Simulation summary

A Zn atom (bonded to 4 O; 2.64 Å from the defect) at interstitial H (charge -1; as a hydroxyl; nearest metals Ga at 2.5 Å, Ga at 2.5 Å, Zn at 2.6 Å, Zn at 3.0 Å and In at 3.3 Å) in InGaZnO4 with an amorphous structure was studied in LAK on r²SCAN geometries (remark: such values missed their lab check; a learned potential made the glass; it may ionize in a larger cell; metals trap two of the electrons, and in HSE06 such forms are almost never as stable as charge +1; includes a lasting rearrangement of the glass), where its ⁶⁷Zn NQCC (C_Q) equals 21.6 MHz.